Computed values

According to EAM (force field), Mg2PdAu8 (C2/m) has a wavenumber of the lowest-lying optical phonon at the Brillouin zone centre (negative if imaginary) of 49.93 1/cm.

According to HSE, Ni_Co in CoInSc3 (P63/mmc, no. 194) (1 out of 6) has an energy of substitution of -0.73 eV.

According to r²SCAN, F2MnS2Sr2 (P-4m2, no. 115) has a largest atomic spin magnetic moment of 4.261 μ_B.

At the r2SCAN+D4 level, a neutral Sb vacancy (next to 1 Al, 1 Ga and 2 In) in In3GaAl2Sb6 (P2) (24-atom cell, from the pure elements) shows an energy of formation of 2.77 eV.

At the r2SCAN+D3(BJ)-ATM level, neutral V_N (next to 4 Sc and 2 Ti) in N4Sc3Ti (Cmmm, no. 65) (32-site supercell) shows a DOS within ~0.4 eV of E_F of 0.223 states/eV per atom.

According to HSE, C40 Si2W has a theoretical maximum gap around the Fermi energy of 0.448 eV and a theoretical E_gap (HOMO-LUMO) of 0.448 eV. Experiment gives Si2W (hexagonal, P6222) a band gap of 0.4 eV (film, thermal gap from intrinsic region above 800 K, metastable phase, sheet resistivity vs temperature).

At the DD-r2SCANH level, Sr_Lu in M'-LuO4Ta (1 out of 4) shows a theoretical E_gap (HOMO-LUMO) of 0.000 eV, a net spin magnetisation per cell of 1 μ_B and a largest atomic spin magnetic moment of 0.134 μ_B.

At the PBE0 level, Ge_Al in AlB2BiO6 (C2, no. 5) (1 out of 4) shows a theoretical maximum gap around the Fermi energy of 3.891 eV, a theoretical E_gap (HOMO-LUMO) of 2.014 eV, a net spin magnetisation per cell of 1 μ_B and a largest atomic spin magnetic moment of 0.197 μ_B.

According to r2SCAN+rVV10, neutral v_Te (site 7 of 8) in MoTe8V2W (P3m1, no. 156) (pure-element reservoirs, 48-atom supercell) has an energy of formation of 1.57 eV.

At the GGA-PBEsol level, B2 GaRh shows a DOS within ~0.2 eV of E_F of 0.410 states/eV per atom and a mean magnitude of the group velocity on the Fermi surface of 4.575 10⁵ m/s.

According to HSE, a (100)-oriented ordered Sr0.8Ca0.2S surface (I4/mmm, no. 139) (slab thickness = 4.2 Å) has a theoretical minimum vertical band gap of 3.571 eV.

According to HSE, a (0001)-oriented Fe2Ni7 surface (P-31m, no. 162) (slab thickness = 18.1 Å) (remark: doubtful: the cells may be in different spin or electronic states, so their differences needn't come from the stated change) has a DOS within ~0.2 eV of E_F of 0.362 states/eV per atom and a spin polarisation of the electronic states near the Fermi level of -39.82 %.